Within r2SCAN molecular dynamics, the recoil ejection of F from the surface of fluorinated monoclinic HfO2(001), with 7.6 bridging F per nm², then modified (O replaced by 2 F: 5.7 per nm²) (kick along the outward normal to the F atom, which has 3 F-Hf bonds to the surface and lies 2.37 Å below the highest atom, 1.06 nm² cell at 0 K, one trajectory after a recoil of 16.62 eV) is found to have a force pulling the F back (at 44.93 fs) of 1.05 eV/Å, a force pulling the F back (at 55.16 fs) of 0.67 eV/Å and a force pulling the F back (at 67.64 fs) of 0.34 eV/Å.
The recoil ejection of F from the surface of initially clean Mo(100) with 15.2 F atoms added per nm² (single recoil event of 4.841 eV, outermost F knocked outward at 0° to the surface normal, 2 F-Mo bonds to the substrate, 0.79 nm² supercell at 0 K) was studied in r2SCAN molecular dynamics, where its force pulling the F back (at 7.97 fs) equals 2.99 eV/Å, its force pulling the F back (at 17.63 fs) equals 2.72 eV/Å, its force pulling the F back (at 28.24 fs) equals 1.66 eV/Å, its force pulling the F back (at 45.9 fs) equals 0.64 eV/Å and its force pulling the F back (at 72.05 fs) equals 0.21 eV/Å.
The recoil ejection of F from the surface of rearranged form of amorphous InGaZnO4 with OH, then modified (added HF: 5.2 per nm²) (kick along the outward normal to the F atom, which has 1 F-Zn bond to the surface and lies 0.69 Å below the highest atom, 1.16 nm² cell at 0 K, one trajectory after a recoil of 6.383 eV) was studied in r2SCAN molecular dynamics (remark: the fragment may still share charge with the slab where its flight was stopped; a learned potential made the glass), where its force pulling the F back (at 56.75 fs) equals 0.82 eV/Å, its force pulling the F back (at 67.25 fs) equals 0.55 eV/Å and its force pulling the F back (at 79.25 fs) equals 0.28 eV/Å.